Calculated properties

Within r2SCAN+rVV10, the band of the antisymmetric Si-O stretch of OH bonded to Si (one mode per cell) on silylated amorphous SiO2 at coverages of 2.1 nm⁻² for OSi(CH3)3 and 2.1 nm⁻² for OH (in-plane cell area of 1.5 nm²) (remark: such values missed their lab check in r2SCAN+rVV10; one small patch, and a learned potential made the glass) is found to have a harmonic wavenumber of 1054 1/cm and a harmonic band position after H → D exchange of 1019 1/cm. The band of the O-H stretch of hydrogen-bonded OH bonded to two Al (the lower in wavenumber of 2 such; 2 modes per cell) at the reacting site before the step O-SiMe3* + TiCl4 → O-TiCl3* + SiMe3Cl (earlier: SiMe3(NMe2) binds at O-H and loses NMe2 as HNMe2) on hydroxylated α-Al2O3(0001) slab bearing 15.3 bridging OH per square nanometer of surface (in-plane cell area of 1.4 nm²) was studied in GGA-PBEsol (remark: such values missed their lab check in r2SCAN+rVV10), where its intensity-weighted centroid of the harmonic frequencies equals 3410 1/cm. Within rev-vdW-DF2, the band of the N-H stretch of weakly hydrogen-bonded NH bonded to two Si (the lower in wavenumber of 2 such; one mode per cell) at the reacting site before the step N-HfCl3* + NH3 → N-HfCl2(NH2)* + HCl (earlier: HfCl4 binds at N-H and loses Cl as HCl) on β-Si3N4(0001) with 6.0 NH2 and 6.0 NH per nm² (1.5 nm² cell) (remark: such values missed their lab check in r2SCAN+rVV10) is found to have a harmonic wavenumber of 3240 1/cm. The band of the umbrella of CH3 bonded to Si (3 modes per cell) at the reacting site after the step O-H* + SiMe3(NMe2) → O-SiMe3* + HNMe2 on a-HfO2 surface at a coverage of 6.7 OH/nm² (in-plane cell area of 1.2 nm²) was studied in rev-vdW-DF2 (remark: such values missed their lab check in r2SCAN+rVV10; one small patch, and a learned potential made the glass; the product may have lower forms), where its intensity-weighted centroid of the harmonic frequencies equals 1233 1/cm.